Task: estimate the r2SCAN+rVV10 result for glassy IZO (In:Zn = 54:46) (remark: a learned potential made the glass).
Answer: density 6.410 g/cm³, Young's modulus 98.7 GPa, mean coordination of the cations 4.92, mean bond length 2.091 Å and formation energy -1.67 eV/atom

Task: estimate the r²SCAN result for amorphous Ni73P18N9 (remark: a learned potential made the glass).
Answer: density 7.702 g/cm³, mean coordination 10.9, mean bond length 2.430 Å and formation energy -0.197 eV/atom

Task: estimate the r2SCAN+rVV10 result for glassy Hf-Ti-Y-O (cation ratio Hf:Ti:Y = 54:35:11) (remark: a learned potential made the glass).
Answer: density 7.203 g/cm³, Young's modulus 131 GPa, mean coordination of the cations 6.28, mean bond length 2.087 Å and formation energy -3.60 eV/atom

Task: estimate the r²SCAN result for non-crystalline Fe-Co-B (31 at.% Co and 30 at.% B, balance Fe) (remark: a learned potential made the glass).
Answer: density 7.531 g/cm³, mean coordination 12.0, mean bond length 2.384 Å and formation energy -0.0299 eV/atom

Q: What does r2SCAN+rVV10 give for glassy Sn-In-Ga-Si-O (cation ratio Sn:In:Ga:Si = 35:26:24:15) (remark: a learned potential made the glass)?
A: The density is 5.735 g/cm³, the Young's modulus is 113 GPa, the mean coordination of the cations is 5.28, the mean bond length is 2.004 Å and the formation energy is -2.00 eV/atom.

Q: What does r2SCAN+rVV10 give for glassy (Ti0.49Ge0.15Te0.36)O2 (remark: a learned potential made the glass)?
A: The density is 4.559 g/cm³, the Young's modulus is 70.5 GPa, the mean coordination of the cations is 4.80, the mean bond length is 1.908 Å and the formation energy is -2.26 eV/atom.

Q: What does r2SCAN+rVV10 give for glassy Hf-Zr-Ta-O (cation ratio Hf:Zr:Ta = 37:36:27) (remark: a learned potential made the glass)?
A: The density is 7.639 g/cm³, the Young's modulus is 126 GPa, the mean coordination of the cations is 6.33, the mean bond length is 2.083 Å and the formation energy is -3.49 eV/atom.

Task: estimate the r2SCAN+rVV10 result for glassy Si-Al-B-O (cation ratio Si:Al:B = 50:29:21) (remark: a learned potential made the glass).
Answer: density 2.267 g/cm³, Young's modulus 62.2 GPa, mean coordination of the cations 3.86, mean bond length 1.627 Å and formation energy -2.91 eV/atom

Q: What does r2SCAN+rVV10 give for amorphous Y45Si29Zr26 oxide (remark: a learned potential made the glass)?
A: The density is 4.584 g/cm³, the Young's modulus is 107 GPa, the mean coordination of the cations is 5.82, the mean bond length is 2.127 Å and the formation energy is -3.56 eV/atom.

Q: What does r2SCAN+rVV10 give for glassy Se-Si-Ge-Sb (28 at.% Si, 15 at.% Ge and 9 at.% Sb, balance Se) (remark: a learned potential made the glass)?
A: The density is 3.959 g/cm³, the Young's modulus is 27.4 GPa, the mean coordination is 2.96, the mean bond length is 2.409 Å and the formation energy is -0.197 eV/atom.

Q: What does r2SCAN+rVV10 give for glassy Te-Ge (15 at.% Ge, balance Te) (remark: a learned potential made the glass)?
A: The density is 5.548 g/cm³, the Young's modulus is 19.2 GPa, the mean coordination is 2.44 and the formation energy is 0.0931 eV/atom.

Task: estimate the r2SCAN+rVV10 result for glassy Zr21.9Hf16.5O30.8N30.8 (remark: a learned potential made the glass).
Answer: density 7.518 g/cm³, Young's modulus 158 GPa, mean coordination of the cations 5.96, mean bond length 2.154 Å and formation energy -2.64 eV/atom

Q: What does r²SCAN give for non-crystalline Co6TiZrB2 (remark: a learned potential made the glass)?
A: The density is 7.549 g/cm³, the mean coordination is 11.9, the mean bond length is 2.511 Å and the formation energy is -0.151 eV/atom.

Task: estimate the r2SCAN+rVV10 result for glassy Sn-In-Ga-Hf-O (cation ratio Sn:In:Ga:Hf = 43:29:20:8) (remark: a learned potential made the glass).
Answer: density 6.731 g/cm³, Young's modulus 130 GPa, mean coordination of the cations 5.64, mean bond length 2.070 Å and formation energy -1.98 eV/atom

Task: estimate the r2SCAN+rVV10 result for glassy Ge-Te-Se (30 at.% Te and 29 at.% Se, balance Ge) (remark: a learned potential made the glass).
Answer: density 5.047 g/cm³, Young's modulus 25.4 GPa, mean coordination 2.82, mean bond length 2.558 Å and formation energy -0.0522 eV/atom

Q: What does r2SCAN+rVV10 give for glassy Zn-In-W-O (cation ratio Zn:In:W = 60:30:10) (remark: a learned potential made the glass)?
A: The density is 6.345 g/cm³, the Young's modulus is 92.8 GPa, the mean coordination of the cations is 4.78, the mean bond length is 2.035 Å and the formation energy is -1.74 eV/atom.

Task: estimate the r2SCAN+rVV10 result for glassy Hf-Al-Si-O (cation ratio Hf:Al:Si = 78:12:10) (remark: a learned potential made the glass).
Answer: density 8.303 g/cm³, Young's modulus 152 GPa, mean coordination of the cations 6.06, mean bond length 2.053 Å and formation energy -3.58 eV/atom

Q: What does r2SCAN+rVV10 give for glassy Si-Al-K-O (cation ratio Si:Al:K = 50:29:21) (remark: a learned potential made the glass)?
A: The density is 2.336 g/cm³, the Young's modulus is 57.6 GPa, the mean coordination of the cations is 4.72, the mean bond length is 2.088 Å and the formation energy is -2.99 eV/atom.

Q: What does r2SCAN+rVV10 give for amorphous Hf42Al22La19Zr17 oxide (remark: a learned potential made the glass)?
A: The density is 7.072 g/cm³, the Young's modulus is 136 GPa, the mean coordination of the cations is 6.21, the mean bond length is 2.158 Å and the formation energy is -3.63 eV/atom.

Q: What does r2SCAN+rVV10 give for glassy Si23.1Ca20.5O35.5N20.9 (remark: a learned potential made the glass)?
A: The density is 2.952 g/cm³, the Young's modulus is 110 GPa, the mean coordination of the cations is 4.97, the mean bond length is 2.114 Å and the formation energy is -2.49 eV/atom.

Q: What does r2SCAN+rVV10 give for amorphous In61Ga26Sn13 oxide (remark: a learned potential made the glass)?
A: The density is 6.498 g/cm³, the Young's modulus is 117 GPa, the mean coordination of the cations is 5.43, the mean bond length is 2.083 Å and the formation energy is -1.84 eV/atom.

Q: What does r²SCAN give for non-crystalline Fe-P (23 at.% P, balance Fe) (remark: a learned potential made the glass)?
A: The density is 7.061 g/cm³, the mean coordination is 12.2, the mean bond length is 2.559 Å and the formation energy is -0.135 eV/atom.

Task: estimate the r2SCAN+rVV10 result for glassy Ge-Se-Te-As (30 at.% Se, 26 at.% Te and 10 at.% As, balance Ge) (remark: a learned potential made the glass).
Answer: density 4.880 g/cm³, Young's modulus 22.3 GPa, mean coordination 2.76, mean bond length 2.509 Å and formation energy -0.0535 eV/atom

Task: estimate the r2SCAN+rVV10 result for glassy In-Ga-Al-Sn-O (cation ratio In:Ga:Al:Sn = 51:19:15:15) (remark: a learned potential made the glass).
Answer: density 5.982 g/cm³, Young's modulus 109 GPa, mean coordination of the cations 5.32, mean bond length 2.053 Å and formation energy -2.02 eV/atom

Task: estimate the r2SCAN+rVV10 result for amorphous Sn50Ge30Ga20 oxide (remark: a learned potential made the glass).
Answer: density 5.726 g/cm³, Young's modulus 103 GPa, mean coordination of the cations 5.29, mean bond length 1.973 Å and formation energy -1.75 eV/atom

Q: What does r2SCAN+rVV10 give for glassy Hf30.2Al7.1O45.7N16.9 (remark: a learned potential made the glass)?
A: The density is 8.914 g/cm³, the Young's modulus is 171 GPa, the mean coordination of the cations is 5.83, the mean bond length is 2.084 Å and the formation energy is -3.05 eV/atom.

Q: What does r²SCAN give for non-crystalline Fe-B-W-Co (20 at.% B, 13 at.% W and 10 at.% Co, balance Fe) (remark: a learned potential made the glass)?
A: The density is 9.594 g/cm³, the mean coordination is 12.2, the mean bond length is 2.508 Å and the formation energy is 0.0919 eV/atom.

Task: estimate the r2SCAN+rVV10 result for glassy Hf-Ta-Nb-Zr-O (cation ratio Hf:Ta:Nb:Zr = 39:27:23:11) (remark: a learned potential made the glass).
Answer: density 7.170 g/cm³, Young's modulus 102 GPa, mean coordination of the cations 6.04, mean bond length 2.047 Å and formation energy -3.29 eV/atom

Task: estimate the r2SCAN+rVV10 result for glassy Ba-Bi-La-O (cation ratio Ba:Bi:La = 39:38:23) (remark: a learned potential made the glass).
Answer: density 6.465 g/cm³, Young's modulus 39.4 GPa, mean coordination of the cations 5.25, mean bond length 2.487 Å and formation energy -2.43 eV/atom

Q: What does r2SCAN+rVV10 give for glassy Bi-La-W-Te-O (cation ratio Bi:La:W:Te = 41:30:19:10) (remark: a learned potential made the glass)?
A: The density is 6.938 g/cm³, the Young's modulus is 44.4 GPa, the mean coordination of the cations is 5.56, the mean bond length is 2.263 Å and the formation energy is -2.25 eV/atom.

Q: What does r2SCAN+rVV10 give for amorphous Si38Ge30Te32 (remark: a learned potential made the glass)?
A: The density is 4.483 g/cm³, the Young's modulus is 49.8 GPa, the mean coordination is 3.37, the mean bond length is 2.493 Å and the formation energy is 0.113 eV/atom.

Task: estimate the r2SCAN+rVV10 result for glassy In-W-Sn-O (cation ratio In:W:Sn = 83:11:6) (remark: a learned potential made the glass).
Answer: density 6.978 g/cm³, Young's modulus 105 GPa, mean coordination of the cations 5.70, mean bond length 2.128 Å and formation energy -1.87 eV/atom